DFT results

Task: estimate the LAK on r2SCAN geometries result for an In atom (bonded to 6 O at 2.11 to 2.41 Å) in amorphous InGaZnO4 (cooled at 270 K/ps) (defect-free, quenched sample 7) (remark: such values missed their lab check, which had only other elements; a learned potential made the glass; the sign means little, as η is near 1).
Answer: quadrupole coupling C_Q of ¹¹⁵In 167 MHz